First-principles data

## C<sub>6</sub>H<sub>8</sub>BKN<sub>4</sub> (space group Cmc2<sub>1</sub>, orthorhombic)
r²SCAN+rVV10 results
electron effective mass: 2.10 m_e

## TlSrInF<sub>6</sub> (space group Imma, orthorhombic)
r2SCAN results
electron effective mass: 1.30 m_e

## Cs<sub>2</sub>MnW<sub>3</sub>O<sub>12</sub> (space group R-3m, rhombohedral)
r²SCAN+U results
electron effective mass: 0.58 m_e

## Rb<sub>3</sub>ZrF<sub>7</sub> (space group Cm, monoclinic)
r2SCAN results
electron effective mass: 0.65 m_e

## galenobismutite (PbBi<sub>2</sub>S<sub>4</sub>)
r²SCAN+rVV10 results
electron effective mass: 0.28 m_e

## MgMo2O7 (space group P21)
r2SCAN results
electron effective mass: 9.00 m_e

## C7H8O3S (space group P212121)
r²SCAN+rVV10 results
electron effective mass: 6.10 m_e

## Li2CuMgF6 (space group P1)
r2SCAN results
electron effective mass: 28.00 m_e

## CsHgBr (space group Fmmm, orthorhombic)
r²SCAN+rVV10 results
electron effective mass: 0.45 m_e

## Y<sub>4</sub>Ga<sub>2</sub>O<sub>9</sub> (space group Pbcn, orthorhombic)
r2SCAN results
electron effective mass: 0.45 m_e

## SeF (space group P1, triclinic)
r²SCAN+rVV10 results
electron effective mass: 0.48 m_e

## C<sub>3</sub>H<sub>16</sub>Cd<sub>2</sub>N<sub>2</sub>O<sub>14</sub>S<sub>3</sub> (space group P-1, triclinic)
r²SCAN+rVV10 results
electron effective mass: 0.79 m_e

## RbEr(SO<sub>4</sub>)<sub>2</sub> (space group P-3, trigonal)
r2SCAN results
electron effective mass: 0.58 m_e

## C<sub>20</sub>H<sub>18</sub>Br<sub>4</sub>Cl<sub>2</sub>I<sub>2</sub>N<sub>2</sub>O<sub>2</sub> (space group P-1, triclinic)
r²SCAN+rVV10 results
electron effective mass: 7.30 m_e

## Ba<sub>2</sub>Mo<sub>3</sub>O<sub>10</sub> (space group C2/m, monoclinic)
r²SCAN+U results
electron effective mass: 4.90 m_e

## BaAgCd<sub>2</sub>F<sub>8</sub> (space group P-1, triclinic)
r2SCAN results
electron effective mass: 37.00 m_e